We ran HSE06-D3(BJ)//r²SCAN+rVV10 on the reaction O-H* + MoCl5 → O-MoCl4* + HCl at a full inhibitor layer of ethanol (bound by EtOH + OH* → C2H5O* + H2O; 5.4 per nm²), less one molecule per cell, on OH-terminated amorphous Al₂O₃ (7.2 OH nm⁻²) (1.11 nm² periodic slab model) (remark: not checked against measurements; one patch of a glass that a learned potential made; the slab has a lower form) and found that its reaction energy (from the separated reactants to the separated products) is -0.63 eV. We ran r²SCAN+rVV10 on the etch step *Ru + *F → RuF(g) (the Ru is an adatom, and takes F from the terrace) on Ru(0001) with a terrace F coverage of 1.0 nm⁻² (in-plane supercell area: 1.01 nm2) (remark: not checked against measurements; its electronic state is in doubt) and found that its reaction energy (to the adsorbed product in its lowest form found) is -0.71 eV. We ran RPBE//rev-vdW-DF2 on the reaction CHCHCHCHCC* + O* → CHCCHCHCC* + OH* on Mo(110) (remark: not checked against measurements) and found that its reaction energy (each species adsorbed separately) is 0.11 eV. When the reaction MoO2Br2 → MoO2Br* + Br* on clean (111) surface of copper (0.88 nm² periodic slab model) is calculated with rev-vdW-DF2//r²SCAN+rVV10 (remark: not checked against measurements), the reaction energy (from the separated reactants to the adsorbed products) is -1.50 eV.